According to LDA, monoclinic ordered Al0.25Ga0.75N (Cm) has a formation enthalpy of -1.04 eV atom⁻¹.

According to PBE+U, RbFeGe3O8 (C2) has a formation enthalpy of -2.06 eV atom⁻¹.

At the PET-OMAD-S (machine-learned potential) level, wurtzite MgO (P63mc) (+1.12% shear strain between [1-100] and [11-20]) shows a total energy per atom referenced to zero strain of 0.198 meV per atom and a shear stress σs of 0.480 GPa.

In experiments on CsBr (CsCl structure, Pm-3m), the longitudinal speed of sound is 2.464 km/s (polycrystal, derived from elastic constants and density, VRH average). In experiments on CsBr (Pm-3m), the shear modulus is 8.6 GPa, the Young's modulus is 22.3 GPa (polycrystal, 300 K, Hill average computed from single-crystal elastic constants) and the Poisson's ratio is 0.27. According to WC, rock-salt CsBr (Fm-3m) has an arithmetic mean of the Voigt and Reuss shear moduli of 6.59 GPa, a VRH Young's modulus of 17.06 GPa, a relative energy E_rel vs. the CsCl-type polymorph of 1.05 meV per atom, a Hill-averaged Poisson ratio of 0.295 and a polycrystalline longitudinal sound velocity of 2.435 km s⁻¹.

At the r²SCAN level, Ce2YLuO6 (Pm) (remark: doubtful) shows a harmonic mean of the directional hole effective masses of 7.227 m₀.

Experiment gives BAs (F-43m) a bulk modulus of 148 GPa (cubic). According to LAK, c-BAs has a bulk modulus of 136 GPa.

When ZrS2 (CdI2 type, P-3m1) is measured, the electronic permittivity is 9.23 (in the basal plane, 298 K, infrared reflectance). When ZrS2 (P-3m1) is measured, the refractive index is 1.74 (at 589 nm, least principal value). At the LDA level, tetragonal ZrS2 (P4_2/nmc) (remark: doubtful) shows an average high-frequency dielectric constant of 15.91 and an isotropically averaged refractive index n(λ → ∞) of 3.989.

According to GGA-PBEsol, PbCd5S3Se3 (Cm) (+2.25% shear strain between [100] and [010]) has a total energy per atom referenced to zero strain of 0.235 meV per atom and a shear stress σs of 0.119 GPa.

At the MACE-MPA-0 (machine-learned potential) level, Cs2LiGaI6 (P4/mmm) (remark: doubtful: it relaxed to a cell whose proportions differ from the given one's by over 8%) shows a V/N of 43.8 Å^3/atom.

At the GGA-PBEsol level, orthorhombic BaCo2CN (Fmmm) shows a formation enthalpy of -0.17 eV atom⁻¹.

At the PET-OMat-S (machine-learned potential) level, cubic YFeS3 (Pm-3m) shows a V/N of 18.4 Å^3/atom.

According to RPBE, cubic Ni4TiGeO8 (F-43m) (remark: not the ground state) has a highest spin magnetic moment among all atomic sites of 1.532 μB.